{"formula": "monoclinic Ag2Cu3Al", "sg": "P2/m", "case": "(110) surface, 9.4-Å-thick slab", "xc": "DFT-PBEsol", "work function φ [eV]": 4.6}
{"formula": "tetragonal Nb2MoZn", "sg": "P4/mmm", "case": "(110) surface, 9.2-Å-thick slab", "xc": "rev-vdW-DF2", "work function φ [eV]": 5.0}
{"formula": "hexagonal NiCo2Ge2", "sg": "P-6m2", "case": "(11-20) surface, 5.8-Å-thick slab", "xc": "r2SCAN+rVV10", "remark": "not the ground state", "work function φ [eV]": 4.9}
{"formula": "orthorhombic WSnS4", "sg": "Pmmn", "case": "two-dimensional (2D) nanosheet, 4 layers thick", "xc": "rVV10", "work function φ [eV]": 6.1}
{"formula": "tetragonal LaIr2Ga2", "sg": "P4/nmm", "case": "(100) surface, 6.4-Å-thick slab", "xc": "DFT-PBEsol", "work function φ [eV]": 4.1}
{"formula": "rhombohedral Ca4S3", "sg": "R-3m", "case": "(11-20) surface, 9.9-Å-thick slab", "xc": "DFT (r2SCAN)", "work function φ [eV]": 2.4}
{"formula": "rhombohedral Au2SnSb", "sg": "R-3m", "case": "(11-20) surface, 4.1-Å-thick slab", "xc": "DFT (LDA)", "work function φ [eV]": 4.3}
{"formula": "cubic PdNiSb", "sg": "F-43m", "case": "(110) surface, 10.4-Å-thick slab", "xc": "DFT-PBEsol", "work function φ [eV]": 4.8}
{"formula": "FePt", "sg": "C2/m", "case": "(100) surface, 17.3 Å film", "xc": "DFT (r2SCAN)", "work function φ [eV]": 4.9}
{"formula": "trigonal Mg2ScPd2", "sg": "P-3m1", "case": "(10-11) surface, 12.7-Å-thick slab", "xc": "rev-vdW-DF2", "work function φ [eV]": 3.6}
{"formula": "Y7Pd2Se2", "sg": "Imm2", "case": "(010) surface, 15.2 Å film", "xc": "DFT (r2SCAN)", "work function φ [eV]": 3.6}
{"formula": "tetragonal GaGe2Bi", "sg": "I-42d", "case": "(110) surface, 8.5-Å-thick slab", "xc": "r2SCAN+SOC", "work function φ [eV]": 4.3}
{"formula": "Ni2AgIn2", "case": "(0001) surface slab, slab thickness of about 10 Å, surface indexed in the ordered cell", "xc": "DFT-PBEsol", "work function φ [eV]": 4.3}
{"formula": "ScAuZnAl", "case": "(110) surface slab, slab thickness of about 9 Å", "xc": "WC", "work function φ [eV]": 3.9}
{"formula": "tetragonal MgAuZn2", "sg": "I-4m2", "case": "(100) surface, 6.1-Å-thick slab", "xc": "r2SCAN+SOC", "work function φ [eV]": 4.1}
{"formula": "orthorhombic RhPt2B", "sg": "Pmmn", "case": "(100) surface, 8.3-Å-thick slab", "xc": "WC", "remark": "doubtful: the cells may differ in a second way, such as a distortion that only some of them made, so their differences needn't come from the stated change", "work function φ [eV]": 5.3}